Computed values

SiGe in Pmma by PET-OMat-S (machine-learned potential) → ΔH_f 0.02 eV per atom
Al2SeS in P63mc by PBEsol+D3 → ΔH_f -0.82 eV per atom
Ge₇Sn in Cm by DFT-PBE (remark: doubtful: it includes the strain energy of another functional's geometry) → ΔH_f 0.06 eV per atom
Ni8CAs in P4/mmm by DFT-PBEsol → ΔH_f 0.60 eV per atom
Nb2S5 in Cmmm by SCAN (remark: doubtful: it includes the strain energy of another functional's geometry) → ΔH_f -0.70 eV per atom
Co₅PdNi₄ in P3m1 by DFT-PBEsol → ΔH_f 0.05 eV per atom
TiMoN₂ in P6₃/mmc by DFT-PBEsol → ΔH_f -1.14 eV per atom
HfZr3N4 in P-6m2 by DFT-PBEsol → ΔH_f -1.93 eV per atom
CsRb₂V₃O₆ in P1 by PBE+U → ΔH_f -2.12 eV per atom
HfTiN₂ in P6̄m2 by DFT (r2SCAN) (remark: doubtful: it includes the strain energy of another functional's geometry) → ΔH_f -1.87 eV per atom
La₄AgCoO₈ in Cmmm by PBE+U → ΔH_f -2.86 eV per atom
WReTe₄ in P6̄m2 by rSCAN (remark: doubtful: it includes the strain energy of another functional's geometry) → ΔH_f 0.04 eV per atom